formula & space group & theory & remark & energy relative to the composition-weighted average of PbTiO3 and PbZrO3 in their P4mm forms [meV per atom] \\
\hline
Pb2ZrTiO6 & I4mm & SevenNet-0 (machine-learned potential) & doubtful: the cell and its end members may not have kept one structure & 12.15 \\